First-principles data

[r2SCAN+rVV10] a free-standing (111) film of 5 cation layers cut from polar orthorhombic (Pca21) ZrO2, polar axis c, with 1 H2O taken up on each face per 46 Å² cell (remark: not checked against measurements; it may have no barrier to the lower form; only metastable): average cation–OH bond length for 1-fold coordinated OH on the positive polar surface = 2.04 Å, average Bader charge of OH coordinated to 1 cation on the positively polarized surface = -0.67 e, mean length of the bonds from OH to its 2 coordinating metal ions at the positive polar termination = 2.18 Å, average Bader charge qB of OH bridging 2 cations on the positively polarised face = -0.70 e
[optB88-vdW//r2SCAN+rVV10] TiN (100), bare, H2 adsorbed on a full inhibitor layer of 3-hexyne (bound by hexyne → C6H9* + ½ H2; 2.8 per nm²), in-plane cell area 1.78 nm² (remark: r2SCAN+rVV10 missed its lab check on layers' densities and losses): energy of molecular adsorption, with negative values meaning bound = -0.16 eV
[ωB97M-V//ωB97X-D3(BJ)] the gas-phase dissociation TaF5(NMe3)⁻ → TaF4(NMe3)⁻ (as loosely held pieces) + F (remark: not checked against measurements): reaction energy for dissociation at 0 K = 5.82 eV
[r2SCAN meta-GGA] amorphous InGaZnO4 (cooled at 3 K/ps), O atom (bonded to 4 Zn; 3.95 Å from the defect) at an O vacancy (charge +2; the missing O was bonded to 2 In, 1 Ga and 1 Zn; nearest metals In at 2.0 Å, Zn at 2.1 Å, Ga at 2.3 Å, In at 2.8 Å and In at 2.8 Å) (remark: not checked against measurements; a learned potential made the glass; includes a lasting rearrangement of the glass; without the cell's charged background, about 0.2 eV higher per unit of positive charge; with the core hole its sign may differ): O 1s BE shift (initial state only) vs. mean O BE of the defect-free film = -0.47 eV, initial-state contribution to the O 1s binding energy shift, referenced to the same atom with no defect present = -0.11 eV